Computed values

cesium nickel iron oxide (Cs<sub>2</sub>NiFeO<sub>4</sub>) (P-1) by the RPA on the spins' coupling (on r2SCAN+U's orbitals) => FM stabilisation energy in the random-phase approximation (RPA) -369 meV per magnetic atom